According to r²SCAN, C on N's site at the threading mixed (a+c) dislocation in AlN [P63mc] (Burgers vector 1/3⟨11-23⟩, line along [0001], glide plane (1-100), lowest core structure found, one defect per 10.0 Å of line) has a nearest-neighbour distance of C in the bulk, charge state -1 of 1.89 Å and a Löwdin charge of C in the bulk, charge state -1 of -1.23 e.